Simulation summary

CaFe2Al3 (P4/mmm, #123) by PBEsol+DMFT → largest screened d-shell local moment in the paramagnetic phase 1.143 μ_B, maximum instantaneous local moment of a d shell 1.979 μ_B, quasiparticle mass renormalization 2.488
MoIn4 (Im-3m, #229) by PBEsol+DMFT → largest screened d-shell local moment in the paramagnetic phase 0.077 μ_B, maximum instantaneous local moment of a d shell 1.790 μ_B, quasiparticle mass renormalization 1.101
GeNb2GaSb2 (P-4m2, #115) by PBEsol+DMFT → largest screened d-shell local moment in the paramagnetic phase 0.074 μ_B, maximum instantaneous local moment of a d shell 1.737 μ_B, quasiparticle mass renormalization 1.094
CrIrTe (Cmcm, #63), under +3.6% shear between [010] and [001] by PBEsol+DMFT → largest screened d-shell local moment in the paramagnetic phase 0.247 μ_B, maximum instantaneous local moment of a d shell 2.005 μ_B, quasiparticle mass renormalization 1.248
Hf4VS6Se4 (P3m1, #156), same cell size and shape as Hf4ZrS6Se4 by PBEsol+DMFT → largest screened d-shell local moment in the paramagnetic phase 1.200 μ_B, maximum instantaneous local moment of a d shell 2.020 μ_B, quasiparticle mass renormalization 2.156
LaCuO3 (R-3c), +1.2% uniaxial strain along [11-20] by PBEsol+DMFT → largest screened d-shell local moment in the paramagnetic phase 0.107 μ_B, maximum instantaneous local moment of a d shell 0.941 μ_B, quasiparticle mass renormalization 1.318
Ni3In2Sn (P6/mmm, #191) by PBEsol+DMFT → largest screened d-shell local moment in the paramagnetic phase 0.070 μ_B, maximum instantaneous local moment of a d shell 0.977 μ_B, quasiparticle mass renormalization 1.319
NbMoN (P4/nmm, #129) by PBEsol+DMFT → largest screened d-shell local moment in the paramagnetic phase 0.069 μ_B, maximum instantaneous local moment of a d shell 1.725 μ_B, quasiparticle mass renormalization 1.097
Mg2CoSn (P63/mmc, #194) by PBEsol+DMFT → largest screened d-shell local moment in the paramagnetic phase 0.205 μ_B, maximum instantaneous local moment of a d shell 1.319 μ_B, quasiparticle mass renormalization 1.371
Ti3RuAg4 (P4/mmm, #123) by PBEsol+DMFT → largest screened d-shell local moment in the paramagnetic phase 0.662 μ_B, maximum instantaneous local moment of a d shell 1.787 μ_B, quasiparticle mass renormalization 1.427
Ta2Al5Co (Cmmm, #65) by PBEsol+DMFT (remark: not the ground state) → largest screened d-shell local moment in the paramagnetic phase 1.066 μ_B, maximum instantaneous local moment of a d shell 1.698 μ_B, quasiparticle mass renormalization 1.767
KNbTe2 (P-6m2, #187) by PBEsol+DMFT → largest screened d-shell local moment in the paramagnetic phase 0.051 μ_B, maximum instantaneous local moment of a d shell 1.779 μ_B
Nb2CuCS2 (P3m1, #156), -1.5% (11-20) biaxial strain by PBEsol+DMFT → largest screened d-shell local moment in the paramagnetic phase 0.071 μ_B, maximum instantaneous local moment of a d shell 1.673 μ_B, quasiparticle mass renormalization 1.066
KSrRhH6 (F-43m, #216) by PBEsol+DMFT → largest screened d-shell local moment in the paramagnetic phase 0.000 μ_B, maximum instantaneous local moment of a d shell 1.053 μ_B
V4CoAg (P4/mmm), on the lattice of Ti4CoAg by PBEsol+DMFT → largest screened d-shell local moment in the paramagnetic phase 1.223 μ_B, maximum instantaneous local moment of a d shell 2.304 μ_B, quasiparticle mass renormalization 2.050
YFeC (P4/nmm, #129) by PBEsol+DMFT → largest screened d-shell local moment in the paramagnetic phase 0.257 μ_B, maximum instantaneous local moment of a d shell 1.714 μ_B, quasiparticle mass renormalization 1.234
WRu3Al2 (P4/mmm, #123), -2% (100) biaxial strain by PBEsol+DMFT → largest screened d-shell local moment in the paramagnetic phase 0.092 μ_B, maximum instantaneous local moment of a d shell 1.476 μ_B, quasiparticle mass renormalization 1.083
MnAl3 (Pm-3m, #221), external pressure of 12 GPa by PBEsol+DMFT → largest screened d-shell local moment in the paramagnetic phase 1.797 μ_B, maximum instantaneous local moment of a d shell 2.416 μ_B
TaVC2 (Pmmn) by PBEsol+DMFT → largest screened d-shell local moment in the paramagnetic phase 0.191 μ_B, maximum instantaneous local moment of a d shell 1.766 μ_B, quasiparticle mass renormalization 1.178
LaRuGe (P4/nmm, #129) by PBEsol+DMFT → largest screened d-shell local moment in the paramagnetic phase 0.057 μ_B, maximum instantaneous local moment of a d shell 1.484 μ_B, quasiparticle mass renormalization 1.055
PdSnF6 (R-3, #148), -0.75% (0001) biaxial strain by PBEsol+DMFT → largest screened d-shell local moment in the paramagnetic phase 1.848 μ_B, maximum instantaneous local moment of a d shell 1.887 μ_B
PdSnBi2 (Cmmm, #65), same cell size and shape as PdSnSb2 by PBEsol+DMFT → largest screened d-shell local moment in the paramagnetic phase 0.024 μ_B, maximum instantaneous local moment of a d shell 0.688 μ_B, quasiparticle mass renormalization 1.004
MgSnNi2 (Fm-3m, #225) by PBEsol+DMFT → largest screened d-shell local moment in the paramagnetic phase 0.054 μ_B, maximum instantaneous local moment of a d shell 0.892 μ_B, quasiparticle mass renormalization 1.237
kotulskite (PdTe) (P63/mmc), +0.5% biaxial strain in the (0001) plane by PBEsol+DMFT → largest screened d-shell local moment in the paramagnetic phase 0.032 μ_B, maximum instantaneous local moment of a d shell 0.747 μ_B, quasiparticle mass renormalization 1.032